DFT results

monoclinic tin sulfide Sn3S4 (space group P2_1/c), element: S / r2SCAN+rVV10 / surface V_S formation energy: 1.08 eV
orthorhombic InS (space group Pnnm) / r2SCAN+rVV10 / surface V_S formation energy: 1.94 eV
trigonal strontium bismuth sulfide Sr2Bi2S5 (space group P-3m1) / r2SCAN+rVV10 / surface V_S formation energy: 1.98 eV
I-Cu2WS4 / r2SCAN+rVV10 / surface V_S formation energy: 3.26 eV
2H-MoS2 / r2SCAN+rVV10 / surface V_S formation energy: 3.18 eV
SiS2 (space group P21/c) / r2SCAN+rVV10 / surface V_S formation energy: 2.38 eV
monoclinic bismuth indium gallium sulfide BiIn2GaS6 (space group P2_1/m) / r2SCAN+rVV10 / surface V_S formation energy: 1.96 eV